Task: estimate the r2SCAN result for EuRaF₅ in #15.
Answer: 5d-projected electron count per Eu site in the occupied bands 1.0, barycentre of the filled part of the Eu 5d band referenced to the valence band edge Ev -3.15 eV, 4f-projected electron count per Eu site in the occupied bands 6.1, barycentre of the filled part of the Eu 4f band referenced to the valence band edge Ev -0.54 eV, 2p-projected electron count per F site in the occupied bands 5.6 and barycentre of the filled part of the F 2p band referenced to the valence band edge Ev -2.33 eV

Q: What does r2SCAN+rVV10 give for ScLuO₂I₂ in #12?
A: The 5d-projected electron count per Lu site in the occupied bands is 1.4, the barycentre of the filled part of the Lu 5d band referenced to the valence band edge Ev is -3.85 eV, the 4f-projected electron count per Lu site in the occupied bands is 14, the barycentre of the filled part of the Lu 4f band referenced to the valence band edge Ev is -3.75 eV, the 3d-projected electron count per Sc site in the occupied bands is 1.3 and the barycentre of the filled part of the Sc 3d band referenced to the valence band edge Ev is -3.97 eV.

Task: estimate the r2SCAN+rVV10 result for CePbI₆ in #15.
Answer: 6s-projected electron count per Pb site in the occupied bands 2.0, barycentre of the filled part of the Pb 6s band referenced to the valence band edge Ev -6.69 eV, 6p-projected electron count per Pb site in the occupied bands 1.6, 5d-projected electron count per Ce site in the occupied bands 2.1, 4f-projected electron count per Ce site in the occupied bands 1.1 and barycentre of the filled part of the Ce 4f band referenced to the valence band edge Ev -0.75 eV

Q: What does r2SCAN give for ZrLa₂O₅ in #62?
A: The 2p-projected electron count per O site in the occupied bands is 4.8 and the barycentre of the filled part of the O 2p band referenced to the valence band edge Ev is -1.51 eV.

Task: estimate the r2SCAN result for RbGaSe₂O₈ in #147.
Answer: 4p-projected electron count per Se site in the occupied bands 1.4, barycentre of the filled part of the Se 4p band referenced to the valence band edge Ev -5.17 eV, 2p-projected electron count per O site in the occupied bands 4.9 and barycentre of the filled part of the O 2p band referenced to the valence band edge Ev -2.05 eV

Task: estimate the r2SCAN result for Sc₃Sb₂P in #70.
Answer: 3p-projected electron count per P site in the occupied bands 4.2 and band center ε_3p − EF of occupied P states -2.96 eV

Q: What does r2SCAN+rVV10 give for C₃H₅N₃S in #14?
A: The 2p-projected electron count per C site in the occupied bands is 2.5, the barycentre of the filled part of the C 2p band referenced to the valence band edge Ev is -5.62 eV, the 1s-projected electron count per H site in the occupied bands is 0.6, the barycentre of the filled part of the H 1s band referenced to the valence band edge Ev is -6.26 eV, the 2p-projected electron count per N site in the occupied bands is 3.7 and the barycentre of the filled part of the N 2p band referenced to the valence band edge Ev is -4.79 eV.

Task: estimate the r2SCAN result for Nb3Ru4Zn in I4/mmm.
Answer: 4d-projected electron count per Nb site in the occupied bands 4.0, band center ε_4d − EF of occupied Nb states -3.56 eV, 4d-projected electron count per Ru site in the occupied bands 7.3, band center ε_4d − EF of occupied Ru states -3.31 eV, 3d-projected electron count per Zn site in the occupied bands 10 and band center ε_3d − EF of occupied Zn states -7.48 eV

Task: estimate the r2SCAN result for In₂PtSc₃ in #65.
Answer: 5p-projected electron count per In site in the occupied bands 2.5 and band center ε_5p − EF of occupied In states -2.70 eV

Task: estimate the r2SCAN result for Ba3Rh3Sn in Cmcm.
Answer: 5p-projected electron count per Ba site in the occupied bands 6.0, band center ε_5p − EF of occupied Ba states -13.68 eV, 4d-projected electron count per Rh site in the occupied bands 8.7, band center ε_4d − EF of occupied Rh states -1.82 eV, 5s-projected electron count per Sn site in the occupied bands 1.6 and band center ε_5s − EF of occupied Sn states -7.63 eV

Task: estimate the r2SCAN result for In₃Zr₃Sc₂ in #47.
Answer: 3d-projected electron count per Sc site in the occupied bands 1.8, band center ε_3d − EF of occupied Sc states -1.35 eV, 4d-projected electron count per Zr site in the occupied bands 3.2, band center ε_4d − EF of occupied Zr states -1.35 eV, 5s-projected electron count per In site in the occupied bands 1.1 and band center ε_5s − EF of occupied In states -6.06 eV

Task: estimate the r2SCAN+rVV10 result for Bi₅Ca₈P in #82.
Answer: 6s-projected electron count per Bi site in the occupied bands 1.8, band center ε_6s − EF of occupied Bi states -10.05 eV, 6p-projected electron count per Bi site in the occupied bands 4.7, band center ε_6p − EF of occupied Bi states -1.42 eV, 3p-projected electron count per P site in the occupied bands 4.9 and band center ε_3p − EF of occupied P states -1.55 eV

Task: estimate the r2SCAN result for Pd₃NiTi₂ZrAs₄ in #6.
Answer: 4d-projected electron count per Pd site in the occupied bands 9.2, band center ε_4d − EF of occupied Pd states -3.84 eV, 4s-projected electron count per As site in the occupied bands 1.6, band center ε_4s − EF of occupied As states -12.13 eV, 4p-projected electron count per As site in the occupied bands 3.8 and band center ε_4p − EF of occupied As states -4.22 eV

Q: What does r2SCAN give for AlTiRh₂ in #139?
A: The 4d-projected electron count per Rh site in the occupied bands is 8.4, the band center ε_4d − EF of occupied Rh states is -3.45 eV, the 3d-projected electron count per Ti site in the occupied bands is 2.7, the band center ε_3d − EF of occupied Ti states is -3.05 eV, the 3p-projected electron count per Al site in the occupied bands is 2.3 and the band center ε_3p − EF of occupied Al states is -3.95 eV.

Task: estimate the r2SCAN+rVV10 result for PbLiRbCl₄ in #11.
Answer: 4p-projected electron count per Rb site in the occupied bands 6.0, barycentre of the filled part of the Rb 4p band referenced to the valence band edge Ev -8.87 eV, 6s-projected electron count per Pb site in the occupied bands 2.0, barycentre of the filled part of the Pb 6s band referenced to the valence band edge Ev -5.77 eV, 6p-projected electron count per Pb site in the occupied bands 1.2 and 3p-projected electron count per Cl site in the occupied bands 5.6

Q: What does r2SCAN+rVV10 give for Cs2Rb5O2Br3 in I4/mmm?
A: The 4p-projected electron count per Br site in the occupied bands is 5.8 and the barycentre of the filled part of the Br 4p band referenced to the valence band edge Ev is -3.99 eV.

Task: estimate the r2SCAN result for Pt₆PdMg₅ in #71.
Answer: 4d-projected electron count per Pd site in the occupied bands 9.5, band center ε_4d − EF of occupied Pd states -2.64 eV, 5d-projected electron count per Pt site in the occupied bands 9.3 and band center ε_5d − EF of occupied Pt states -3.04 eV

Task: estimate the r2SCAN result for BaLaCu2Ge2 in P-3m1.
Answer: 3d-projected electron count per Cu site in the occupied bands 9.7, band center ε_3d − EF of occupied Cu states -2.90 eV, 4s-projected electron count per Ge site in the occupied bands 1.5, band center ε_4s − EF of occupied Ge states -8.05 eV, 4p-projected electron count per Ge site in the occupied bands 3.6 and band center ε_4p − EF of occupied Ge states -1.75 eV

Q: What does r2SCAN give for UCuRbS₄ in #2?
A: The 4p-projected electron count per Rb site in the occupied bands is 6.0, the barycentre of the filled part of the Rb 4p band referenced to the valence band edge Ev is -10.66 eV, the 3d-projected electron count per Cu site in the occupied bands is 9.6, the barycentre of the filled part of the Cu 3d band referenced to the valence band edge Ev is -2.15 eV, the 6d-projected electron count per U site in the occupied bands is 2.6 and the 5f-projected electron count per U site in the occupied bands is 2.8.

Q: What does r2SCAN give for In₂PtYb in #63?
A: The 5s-projected electron count per In site in the occupied bands is 1.0, the band center ε_5s − EF of occupied In states is -6.08 eV, the 5p-projected electron count per In site in the occupied bands is 2.1 and the band center ε_5p − EF of occupied In states is -3.12 eV.

Q: What does r2SCAN+U give for MnAs₂O₇ in #4?
A: The 3d-projected electron count per Mn site in the occupied bands is 4.7, the barycentre of the filled part of the Mn 3d band referenced to the valence band edge Ev is -3.82 eV, the 4s-projected electron count per As site in the occupied bands is 0.5, the barycentre of the filled part of the As 4s band referenced to the valence band edge Ev is -8.84 eV, the 4p-projected electron count per As site in the occupied bands is 1.2 and the barycentre of the filled part of the As 4p band referenced to the valence band edge Ev is -4.81 eV.

Task: estimate the r2SCAN result for Nb₄RhS₈ in #194.
Answer: 4d-projected electron count per Rh site in the occupied bands 7.9, band center ε_4d − EF of occupied Rh states -3.38 eV, 4d-projected electron count per Nb site in the occupied bands 4.1, 3p-projected electron count per S site in the occupied bands 4.4 and band center ε_3p − EF of occupied S states -4.04 eV

Q: What does r2SCAN give for ScTiNi2H6 in Amm2?
A: The 3d-projected electron count per Sc site in the occupied bands is 2.0, the band center ε_3d − EF of occupied Sc states is -3.41 eV, the 3d-projected electron count per Ti site in the occupied bands is 3.0, the band center ε_3d − EF of occupied Ti states is -2.71 eV, the 3d-projected electron count per Ni site in the occupied bands is 8.9 and the band center ε_3d − EF of occupied Ni states is -2.25 eV.

Task: estimate the r2SCAN result for Mg2CuAg in Fm-3m.
Answer: 3d-projected electron count per Cu site in the occupied bands 9.9, band center ε_3d − EF of occupied Cu states -3.02 eV, 4d-projected electron count per Ag site in the occupied bands 9.9 and band center ε_4d − EF of occupied Ag states -5.57 eV